| Compound | Symmetry | System | Theory | Result | lab value |
|---|---|---|---|---|---|
| rhombohedral YGeTe3 | R-3, No. 148 | - | r2SCAN+D4 | density 5.30 g/cm³; energy above competing phases -14 meV/atom | - |
| Lu2PtH2Se | R3m | - | r2SCAN+D3 | density 11.20 g/cm³; energy above competing phases 217 meV/atom; states at Fermi level 0.12 per eV per atom | - |
| tetragonal Br2O (bromine(I) oxide) | I41/amd, No. 141 | - | r2SCAN+rVV10 | density 4.18 g/cm³; energy above competing phases 286 meV/atom; cohesive energy 1.67 eV/atom | - |
| tetragonal HgBi | P4/mmm, No. 123 | nonmagnetic calculation | r2SCAN+rVV10 | density 12.46 g/cm³; cohesive energy 1.48 eV/atom; states at Fermi level 0.507 per eV per atom | - |
| hexagonal Rb2AgI3 | P-62m, No. 189 | - | DFT (r2SCAN) | density 3.74 g/cm³; energy above competing phases 64 meV/atom; cohesive energy 2.56 eV/atom | Rb2AgI3 (K2AgI3 type, Pnma): density 4.23 g/cm³ (single crystal, measured density) |
| orthorhombic ZrPtAl | Pnma, No. 62 | - | DFT (r2SCAN) | density 9.79 g/cm³; energy above competing phases 9 meV/atom; cohesive energy 6.12 eV/atom; states at Fermi level 0.50 per eV per atom | - |
| hexagonal Y2Mg3P4 | P63mc, No. 186 | - | DFT (r2SCAN) | density 3.10 g/cm³; energy above competing phases 46 meV/atom; cohesive energy 4.23 eV/atom | - |
| rhombohedral Sr4Pt4GeP3 | R3, No. 146 | - | DFT (r2SCAN) | density 8.02 g/cm³; energy above competing phases 7 meV/atom; cohesive energy 4.85 eV/atom; states at Fermi level 0.63 per eV per atom | - |
| half-Heusler MgNiSb | - | - | DFT (r2SCAN) | density 6.19 g/cm³; energy above competing phases -50 meV/atom; cohesive energy 3.41 eV/atom; states at Fermi level 0.48 per eV per atom | - |
| cubic Au4Al | P213, No. 198 | - | DFT (r2SCAN) | density 15.93 g/cm³; energy above competing phases -12 meV/atom; cohesive energy 3.67 eV/atom; states at Fermi level 0.28 per eV per atom | Au4Al (cubic, P4132): density 16.2 g/cm³ |
| SbOBr | C2/m | - | r2SCAN+D4 | density 5.00 g/cm³ | - |
| Ta6InGa | Pm-3 | - | DFT (r2SCAN) | density 14.72 g/cm³; energy above competing phases 104 meV/atom; cohesive energy 6.63 eV/atom; states at Fermi level 1.52 per eV per atom | - |
| rhombohedral SrGaH5 | R-3c, No. 167 | - | r2SCAN+rVV10 | density 3.59 g/cm³; energy above competing phases 43 meV/atom; cohesive energy 2.68 eV/atom | - |
| LiY2Zn2 | P4/mbm | - | DFT (r2SCAN) | density 4.51 g/cm³; energy above competing phases 71 meV/atom; cohesive energy 2.79 eV/atom; states at Fermi level 0.83 per eV per atom | - |
| YPd2Be5 | C2/m | - | DFT (r2SCAN) | density 5.83 g/cm³; energy above competing phases 72 meV/atom; states at Fermi level 0.38 per eV per atom | - |
| tetragonal Cd(BH4)2 (cadmium tetrahydroborate) | I41/acd, No. 142 | - | r2SCAN+rVV10 | density 2.46 g/cm³; energy above competing phases 16 meV/atom; cohesive energy 3.01 eV/atom | - |